First-principles data

formula & symmetry & functional & formation enthalpy [eV/atom] & experiment \\
\hline
hexagonal K$_2$MnF$_6$ & - & r2SCAN+U & -2.94 & - \\
LiY(CO$_3$)$_2$ & C2/c, monoclinic & r2SCAN & -2.31 & - \\
Ba$_3$Sn$_4$Ge$_2$ & C2/m, monoclinic & r2SCAN & -0.66 & - \\
Li$_5$SiP$_3$ & Cc, monoclinic & r2SCAN & -0.69 & - \\
SrPdAu & C2/m, monoclinic & r2SCAN & -0.67 & - \\
TlCaMoCl6 & P-31c & r2SCAN+U+rVV10 & -1.74 & - \\
(NH$_4$)$_2$SnCl$_6$ & Fm$\bar{3}$m, cubic & r2SCAN+rVV10 & -0.90 & formation enthalpy -295.6 kcal/mol (298 K) \\
Ca$_{12}$AuZn$_6$ & Im$\bar{3}$, cubic & r2SCAN & -0.19 & - \\
Fr$_2$LiAcBr$_6$ & Fm$\bar{3}$m, cubic & r2SCAN+rVV10 & -2.09 & - \\
La$_4$Bi$_4$O$_3$S$_8$F & I$\bar{4}$2m, tetragonal & r2SCAN+rVV10 & -2.05 & - \\
TiNi$_3$Zn$_2$ & P$\bar{3}$m1, trigonal & r2SCAN & -0.34 & - \\
YMgGaGe$_2$ & P3m1, trigonal & r2SCAN & -0.54 & - \\
AgFeMo$_2$O$_8$ & C2/c, monoclinic & r2SCAN+U & -1.67 & - \\
Zr$_2$AlSi & Amm2, orthorhombic & r2SCAN & -0.78 & - \\
C10H9CdNO8 & P-1 & r2SCAN+rVV10 & -0.61 & - \\
CaAgMgF$_6$ & P4$_2$nm, tetragonal & r2SCAN & -3.06 & - \\
Dy$_3$Pt$_2$Ga$_9$ & Immm, orthorhombic & r2SCAN & -0.77 & - \\
Y$_2$Cu$_2$Ga$_3$ & Cmcm, orthorhombic & r2SCAN & -0.56 & - \\
Zr$_5$Bi$_3$S & P6$_3$/mcm, hexagonal & r2SCAN & -0.77 & - \\
CsVSe$_3$ & C222$_1$, orthorhombic & r2SCAN+rVV10 & -1.04 & - \\
HfTiZn$_6$ & P$\bar{6}$m2, hexagonal & r2SCAN & -0.21 & - \\
Rb$_2$NdTbS$_4$ & P2/m, monoclinic & r2SCAN+rVV10 & -2.15 & - \\
orthorhombic NaClO$_4$ & Cmcm, orthorhombic & r2SCAN & -0.65 & formation enthalpy -383.3 kJ/mol (298 K) \\
Sr$_2$ZnGa & P2$_1$/m, monoclinic & r2SCAN & -0.34 & - \\